Crystal  Space group  Case  Functional  Remark  Result
hexagonal Ru<sub>7</sub>Si<sub>4</sub>  P-6m2, No. 187  -  rSCAN  -  density of states within about 0.4 eV of the Fermi level 0.915 states/eV per atom
trigonal C<sub>2</sub>GaV  P3m1, No. 156  +2% biaxial strain in (0001), no Poisson relaxation  PBEsol  doubtful: the average over energy may be far from the value at the Fermi level itself, and can even change the other way  density of states within about 0.4 eV of the Fermi level 0.366 states/eV per atom
monoclinic Mo<sub>4</sub>Se<sub>3</sub>Te<sub>5</sub>  Pm, No. 6  +2% strain applied along the [010] axis  rVV10  doubtful: the average over energy may be far from the value at the Fermi level itself, and can even change the other way  density of states within about 0.4 eV of the Fermi level 0.373 states/eV per atom
HfTaC2  P2/m  on the lattice of TiTaC2  PBE  -  density of states within about 0.4 eV of the Fermi level 0.237 states/eV per atom
orthorhombic aluminum arsenide (AlAs)  Cmcm, No. 63  -  r2SCAN+D3(BJ)  -  density of states within about 0.4 eV of the Fermi level 0.305 states/eV per atom
trigonal CNTi<sub>2</sub>  P3m1, No. 156  +2.4% strain applied along the [0001] axis  PBE  -  density of states within about 0.4 eV of the Fermi level 0.322 states/eV per atom; energy relative to the unstrained cell 7.456 meV/atom; uniaxial stress, positive in tension 10.52 GPa
Fe7PtPd6  P4/mmm  -0.75% biaxial strain in the (001) plane  PBEsol  -  density of states within about 0.4 eV of the Fermi level 0.728 states/eV per atom; spin polarisation near the Fermi level -53.69 %; largest spin moment on one atom 2.881 μB; energy relative to the unstrained cell 1.369 meV/atom; mean in-plane stress, positive in tension -2.072 GPa
monoclinic GeSi<sub>3</sub>Ti<sub>2</sub>  P2/c, No. 13  ε<sub>biax</sub> = +3% in the (001) plane  rSCAN  -  density of states within about 0.4 eV of the Fermi level 0.345 states/eV per atom